Y3Cu2Ag (P4/mmm, tetragonal)
functional: HSE06
computed energy band gap: 0.0 eV

LaRh2Si2N (I4/mmm)
functional: HSE06
remark: without LO-TO splitting
ω_max(Γ): 985 cm-1